{"formula": "Si(111) surface with each topmost Si atom bonded to one H atom", "case": "etch step (*Si)GeH2(OH) + HCl(g) → *SiH + GeH2Cl(OH)(g) (HCl breaking the last Ge-Si back bond), 1.15 nm² surface cell", "xc": "HSE06-D3(BJ)//r²SCAN+rVV10", "remark": "its k-points omit Γ, so the gap may be too wide", "calculated gap between the highest occupied and lowest unoccupied levels of the thin slab before reaction, including surface states [eV]": 1.85, "highest occupied level of the slab relative to the vacuum level before reaction [eV]": -5.58, "pre-reaction lowest unoccupied energy level of the slab with respect to vacuum [eV]": -3.73, "calculated E_gap (thin slab, incl. surface states, TS) [eV]": 1.85, "calculated electronic gap of the thin product slab (surface states included, no gas-phase products present) [eV]": 1.85, "highest occupied eigenvalue of the reacted slab, referenced to the vacuum level, with no gas-phase products present [eV]": -5.30}
{"formula": "(101)-oriented SiO₂ in the alpha-cristobalite phase with 4.9 surface F atoms per nm²", "case": "etch step (*O)SiF3 + HCl(g) → *OH + SiClF3(g) (HCl breaking the last Si-O back bond; once the site has reacted with 2 HF), 1.63 nm² surface cell", "xc": "r²SCAN+rVV10", "calculated gap between the highest occupied and lowest unoccupied levels of the thin slab before reaction, including surface states [eV]": 6.90, "calculated E_gap (thin slab, incl. surface states, TS) [eV]": 5.13, "calculated electronic gap of the thin product slab (surface states included, no gas-phase products present) [eV]": 6.78}